First-principles data

Compound & Symmetry & Theory & Remark & ΔE$_{mix}$ vs. Fm$\bar{3}$m ScSb and Fm$\bar{3}$m ScP [meV atom⁻¹] \\
\hline
ordered ScSb$_{0.5}$P$_{0.5}$ & P4/mmm & LAK & doubtful: it includes the strain energy of another functional's geometry & 148.1 \\